crystal	symmetry	case	functional	remark	result
intermetallic La5CoSn	P4/mmm, #123	rhodium-on-cobalt substitution, 1 in every 4 substituted	PBEsol	-	density of states within about 0.4 eV of the Fermi level 1.183 states/eV per atom
calcium iridium silicide (Ca2Ir3Si)	R-3m, #166	neutral iridium on the silicon site, supercell of 24 atoms	BLYP	-	density of states within about 0.4 eV of the Fermi level 0.639 states/eV per atom
intermetallic Sc2Mn3Zn4	Fmmm, #69	-	AM05	-	density of states within about 0.4 eV of the Fermi level 0.755 states/eV per atom
intermetallic YTi2Rh2	I4/mmm, #139	-	HSE12s	-	density of states within about 0.4 eV of the Fermi level 0.777 states/eV per atom
intermetallic TaNb2W3	P2/m, #10	-	MS-B86bl	-	density of states within about 0.4 eV of the Fermi level 0.731 states/eV per atom
orthorhombic PtSi	Pnma, #62	zirconium-on-platinum substitution, 12.5% Zr doping	HSEsol	-	density of states within about 0.4 eV of the Fermi level 0.264 states/eV per atom
intermetallic U2Co2In	P4/mbm, #127	lanthanum-on-uranium substitution, 1 in every 12 substituted	TM	-	density of states within about 0.4 eV of the Fermi level 1.705 states/eV per atom
intermetallic Sr2Pt4Zn3In	P-4m2, #115	neutral strontium on the platinum site (site 1 of 3), supercell of 30 atoms	OFR2	-	density of states within about 0.4 eV of the Fermi level 0.413 states/eV per atom
Sc3SbSe2	C2/c, #15	sulfur-on-selenium substitution (site 1 of 2), 1 in every 12 substituted	PBEsol	-	density of states within about 0.4 eV of the Fermi level 0.499 states/eV per atom
intermetallic MgPd2	Pnma, #62	-	LDA (VWN)	-	density of states within about 0.4 eV of the Fermi level 0.384 states/eV per atom
chromium tungsten nitride (CrWN2)	Pmm2, #25	niobium-on-tungsten substitution, -1.6% biaxial strain in the (001) plane ({10-10} of the parent hexagonal lattice), 12.5% Nb doping	vdW-DF-C09	-	density of states within about 0.4 eV of the Fermi level 0.583 states/eV per atom
Y2CrPt3Si4	P-4m2	neutral Y-on-Pt antisite (4-fold site), 30-atom cell	PBEsol	-	density of states within about 0.4 eV of the Fermi level 0.451 states/eV per atom; spin polarisation near the Fermi level -7.92 %; net spin moment of the cell 8.156 μB; largest spin moment on one atom 2.389 μB
In4Ga3As2Sb5	P1, #1	neutral antimony on the gallium site (next to 3 As and 3 Sb), supercell of 28 atoms	PBEsol	-	density of states within about 0.4 eV of the Fermi level 0.499 states/eV per atom
intermetallic Ag5Al7	P2/m, #10	silicon-on-aluminum substitution (next to 7 Ag and 5 Al), 1 in every 14 substituted	HSE06	-	density of states within about 0.4 eV of the Fermi level 0.281 states/eV per atom
PtSTe	Pm, #6	-	rMS-RPBEl	-	density of states within about 0.4 eV of the Fermi level 0.320 states/eV per atom
intermetallic TiNi2Cu	P4/mmm, #123	platinum-on-nickel substitution, 12.5% Pt doping	r2SCAN+SOC	-	density of states within about 0.4 eV of the Fermi level 0.473 states/eV per atom
intermetallic MgCu4Bi	F-43m, #216	-	PBEsol	-	density of states within about 0.4 eV of the Fermi level 0.303 states/eV per atom; shear modulus (Hill average) 37.26 GPa; Young's modulus (Hill average) 100.1 GPa; elastic constant C11 141.3 GPa; elastic constant C12 88.36 GPa; elastic constant C44 46.85 GPa
A15 Ti3Pt	-	bismuth-on-titanium substitution, 1 in every 24 substituted	HSE06	-	density of states within about 0.4 eV of the Fermi level 0.772 states/eV per atom
intermetallic Pd4CuIn	C2/m, #12	-	r2SCAN	-	density of states within about 0.4 eV of the Fermi level 0.478 states/eV per atom
intermetallic Sr2CaCu2	P4/mbm, #127	-	r2SCAN+D3(BJ)-ATM	-	density of states within about 0.4 eV of the Fermi level 0.616 states/eV per atom
Sc8C2N3	C2/m, #12	-	PBEsol	-	density of states within about 0.4 eV of the Fermi level 0.556 states/eV per atom; shear modulus (Hill average) 86.63 GPa; Young's modulus (Hill average) 210.7 GPa; Poisson's ratio (Hill average) 0.216; longitudinal speed of sound in a polycrystal 8.040 km/s; transverse speed of sound in a polycrystal 4.840 km/s
intermetallic TiMnFeAl	F-43m, #216	-	BEEF-vdW	doubtful	density of states within about 0.4 eV of the Fermi level 0.969 states/eV per atom; spin polarisation near the Fermi level -64.44 %; largest spin moment on one atom 1.918 μB
intermetallic TiCo	P4/mmm, #123	-	r2SCAN	-	density of states within about 0.4 eV of the Fermi level 0.640 states/eV per atom; spin polarisation near the Fermi level 64.48 %; largest spin moment on one atom 1.389 μB
CaAg2Zn9	C2/m	-	r2SCAN+D3(BJ)	-	density of states within about 0.4 eV of the Fermi level 0.203 states/eV per atom